DFT (LDA) gives indium antimonide (F-43m) (fixed GaSb cell) an arithmetic mean of the Voigt and Reuss shear moduli of 17.71 GPa, an isotropic Young's modulus in the Voigt–Reuss–Hill (VRH) scheme of 50.37 GPa, an elastic stiffness coefficient c11 of 121.6 GPa, an elastic stiffness coefficient c12 of 100.6 GPa and an elastic stiffness coefficient c44 of 25.11 GPa. Measurements on unstrained InSb (F-43m) find a C11 of 67.2 GPa (single crystal, 298 K, adiabatic), a C12 of 36.7 GPa (single crystal, 298 K, adiabatic) and a C44 of 30.7 GPa (single crystal, 298 K). Measurements on unstrained InSb (zincblende, F-43m) find a shear modulus of 24.2 GPa (isotropic polycrystal average) and a Young's modulus of 61.9 GPa (isotropic polycrystal average). DFT (PBEsol) gives TiPtIr2Si4 (Pm) an atomic volume of 14.8 Å3/atom. GFN1-xTB (tight binding) gives 6H-silicon carbide (P6_3mc) (initial space group P63mc) a computed minimum direct band gap of 2.961 eV. As measured, SiC (3C, F-43m) has a smallest direct gap of 6.0 eV (298 K). DFT (PBEsol) predicts that a 2D sheet of Zr3Cl4F2 (uniaxial strain εyy = +0.75%, y in-plane and ⊥ shortest lattice vector) has a computed minimum direct band gap of 1.245 eV. DFT (r2SCAN) gives rutile (titanium dioxide) a computed minimum direct band gap of 2.193 eV. As measured, TiO2 (P42/mnm) has a smallest direct gap of 3.2 eV (rutile). bond-order (force field) predicts that wurtzite CdSe (P63mc) (+2.4% biaxial strain in the (0001) plane, other dimensions held) has an energy difference ΔE with respect to the unstrained lattice of 11.54 meV/atom and a mean in-plane stress (negative in compression) of 2.656 GPa. PW91 gives CdCo3O4 (P3m1) (remark: not the ground state; doubtful) a density of states N(E) averaged over approximately EF ± 0.2 eV of 0.767 states/eV per atom and a degree of spin polarisation around EF of -91.25 %. revPBE predicts that ScGaO3 (R3c) (fixed ScAlO3 cell) has a computed energy band gap of 4.66 eV. DFT (PBE) gives ordered Ta0.4Nb0.6C (Amm2) (fixed Ta2Nb3N5 cell) a density of states N(E) averaged over approximately EF ± 0.2 eV of 0.754 states/eV per atom. DFT (LDA) gives ordered Ta0.5Nb0.5C (P-6) ((0001) plane strained biaxially by +1.5%) an εzz (z normal to the (0001) plane) of -1.331 %. DFT (PBEsol) predicts that Nb3W2Si3 (P6_3/mcm) (fixed Zr3W2Si3 cell) has an average nearest-neighbor distance of 2.646 Å and an average nearest-neighbor distance at the 15-coordinate Nb site of 3.079 Å. DFT (r2SCAN) gives a 2D sheet of MoSeTe an average two-dimensional elastic modulus E2D of 95.55 N/m. DFT (r2SCAN) predicts that MgGaP2C2 (Pmm2) has an atomic volume of 17.1 Å3/atom. HSE03 gives Eu3In2O5F2 (I4/mmm) (fixed Ba3In2O5F2 cell) a total magnetic moment per atom of 1.74 μB per atom. PET-OMAD-S (machine-learned potential) predicts that ordered Ge0.8125Si0.1875 (Cm) (uniaxial strain ∥ [010]: -0.5%) has an atomic volume of 22.1 Å3/atom. PBE+D3(BJ) predicts that InGaAlP3 (Imm2) ((001) plane strained biaxially by -1%) has an energy difference ΔE with respect to the unstrained lattice of 1.619 meV/atom and a mean in-plane stress (negative in compression) of -1.195 GPa. DFT (PBE) gives ordered PdSi0.25Ge0.75 (I4mm) a heat of formation of -0.41 eV per atom. MACE-MPA-0 (machine-learned potential) predicts that Mo6PtAl (Pm-3) has an arithmetic mean of the Voigt and Reuss shear moduli of 90.74 GPa, an isotropic Young's modulus in the Voigt–Reuss–Hill (VRH) scheme of 244.5 GPa, an elastic stiffness coefficient c11 of 447.5 GPa, an elastic stiffness coefficient c12 of 175.6 GPa and an elastic stiffness coefficient c44 of 68.86 GPa. AM05 predicts that Mn6ZnGeC2 (P4/mmm) (uniaxial strain ∥ [001]: +1%) has a total magnetic moment per atom of 0.77 μB per atom. PET-OMat-S (machine-learned potential) predicts that Pd4Au3Ag2Sn3 (P-3m1) (+1.2% biaxial strain in the (11-20) plane) has an atomic volume of 18.3 Å3/atom. SevenNet-l3i5 (machine-learned potential) predicts that SnGe2SiO8 (P2) has an atomic volume of 9.8 Å3/atom. AM05 predicts that W3Ag (P2/m) (+3% (010) biaxial strain, out-of-plane dimension fixed) has a density of states N(E) averaged over approximately EF ± 0.2 eV of 0.712 states/eV per atom, an energy difference ΔE with respect to the unstrained lattice of 51.28 meV/atom and a mean in-plane stress (negative in compression) of 15.82 GPa. GLLB-SC predicts that lead chloride (P4_2/mnm) has an effective mass of electrons of 0.70 m0. DFT (PBE) predicts that LuNaSSe (I4_1md) (uniaxial strain ∥ [110]: +1%) has a computed minimum direct band gap of 1.973 eV.